Computed values

α-MoB, at 6 GPa by r2SCAN => density of states within about 0.2 eV of the Fermi energy 0.304 states/eV per atom
Mo5Ag2 [C2/m] by BEEF-vdW => density of states within about 0.2 eV of the Fermi energy 0.757 states/eV per atom
PbSiGe6 [No. 82] by WC => density of states within about 0.2 eV of the Fermi energy 0.028 states/eV per atom
Sr2IrO4 [No. 139] by LAK => density of states within about 0.2 eV of the Fermi energy 0.513 states/eV per atom
cubic Laves phase NbCo2, +3% uniaxial strain along [001] by LAK => density of states within about 0.2 eV of the Fermi energy 1.441 states/eV per atom
Mg3PtAu2 [No. 123] by r2SCAN => density of states within about 0.2 eV of the Fermi energy 0.302 states/eV per atom, Hill-averaged shear modulus GH 38.09 GPa, Hill-averaged Young's modulus 101.9 GPa, elastic tensor component C11 126.7 GPa, elastic tensor component C12 98.50 GPa, elastic tensor component C13 89.72 GPa
Fe2C [No. 140], at 12 GPa by BLYP => density of states within about 0.2 eV of the Fermi energy 0.821 states/eV per atom, spin polarization near the Fermi level -30.44 %, largest atomic spin magnetic moment 1.642 μB
Au2PdSn4 [No. 166] by HSE03+SOC => density of states within about 0.2 eV of the Fermi energy 0.391 states/eV per atom